First-principles data

NaGaCr2O8 (C2/m, no. 12) was studied in r2SCAN, where its mean onsite force constant of the sodium atoms equals 41 N/m, its mean onsite force constant of the gallium atoms equals 244 N/m, its mean onsite force constant of the chromium atoms equals 1002 N/m and its mean onsite force constant of the oxygen atoms equals 282 N/m.